orthorhombic perovskite ScAlO3: calculated and measured properties

### Density
| source | value | notes |
|---|---|---|
| PBEsol | 4.294 g/cm³ | calculated |
| r2SCANh | 4.32 g/cm³ | calculated |
| r2SCAN | 4.29 g/cm³ | calculated |
| r2SCAN0 | 4.37 g/cm³ | calculated |
| PBE0 | 4.31 g/cm³ | calculated |
| PBE | 4.169 g/cm³ | calculated |
| r2SCAN+rVV10 | 4.32 g/cm³ | calculated |
| HSEsol | 4.39 g/cm³ | calculated |
| HSE06 | 4.306 g/cm³ | calculated |
| SCAN | 4.32 g/cm³ | calculated |
| lab | 4.28 g/cm³ | perovskite |